Computed values

Task: estimate the r2SCAN result for a neutral Y vacancy in YPt2Pd [P4/mmm] (32-atom cell, from the pure elements).
Answer: formation energy E_f 5.80 eV

Task: estimate the vdW-DF-cx result for a (110)-oriented InGa2Sb3 surface [Cmc21] (8.6 Å film).
Answer: EA 3.61 eV

Q: What does PBEsol give for WS2O [P4/mmm]?
A: The ΘD (elastic) is 415.6 K.

Task: estimate the r2SCAN result for the (110) surface of BaCaZnAs2 [Cmc21] (4.2 Å film).
Answer: ionisation energy 3.37 eV

Q: What does r2SCAN give for the (001) surface of RuH [Fm-3m] (11.9 Å film)?
A: The film thickness (nucleus to nucleus) is 10.79 angstrom and the separation of the closest pair of atoms is 1.844 angstrom.

Task: estimate the rSCAN result for the (100) surface of GaAl4N5 [I-4] (3.5 Å film).
Answer: EA 4.85 eV

Task: estimate the LDA result for a (110)-oriented Ta2VMo3 surface [P4/mmm] (8.9 Å film) (remark: doubtful: it includes the strain energy of another functional's geometry).
Answer: γ_surf 3.16 J/m^2

Task: estimate the HSE06 result for In incorporated on the Zn sublattice in HfCuZn [P31m] (1 in 9) (remark: doubtful: it includes the strain energy of another functional's geometry).
Answer: substitution energy -0.08 eV